Simulation summary

* Al6Mo2Sc7Ti (No. 5): PBEsol energy of mixing from Sc4MoAl3 and Ti4MoAl3 in the I4/mmm structure -7.569 meV/atom
* Al3MoSc2Ti2 (No. 22): r²SCAN (remark: doubtful: it includes the strain energy of another functional's geometry) energy of mixing from Sc4MoAl3 and Ti4MoAl3 in the I4/mmm structure 16.42 meV/atom